| Compound | System | Functional | Remark | Result |
|---|---|---|---|---|
| amorphous In-Ga-Zn oxide (In:Ga:Zn = 1:1:2) | O atom (of those within 4 Å) whose 1s level changes most at an O vacancy holding one H (charge -1; with two electrons trapped on metals) | LAK ΔSCF on r2SCAN geometries | not checked against measurements; a learned potential made the glass; most sites may ionize in a larger cell; some sites include a lasting rearrangement of the glass; most sites are probably less stable than at charge +1 | 1-sigma scatter of the oxygen 1s core-electron binding energy shift (ΔCEBE) across 29 sites 0.61 eV |
| a-InGaO (In:Ga = 1:1) | hydroxyl's O at interstitial H (charge -1; with two electrons trapped on metals) | HSE06 ΔSCF on r2SCAN geometries | a learned potential made the glass; some sites may ionize in a larger cell; some sites aren't minima in HSE06; most sites include a lasting rearrangement of the glass; most sites are probably less stable than at charge +1 | 1-sigma scatter of the oxygen 1s core-electron binding energy shift (ΔCEBE) across 32 sites 0.54 eV |
| amorphous In2O3 | O atom (of those within 4 Å) whose 1s level changes most at an O vacancy holding one H (charge -1; with two electrons trapped on metals) | r2SCAN ΔSCF | not checked against measurements; a learned potential made the glass; most sites may ionize in a larger cell; some sites aren't minima in HSE06; some sites include a lasting rearrangement of the glass; most sites are probably less stable than at charge +1 | 1-sigma scatter of the oxygen 1s core-electron binding energy shift (ΔCEBE) across 9 sites 0.43 eV |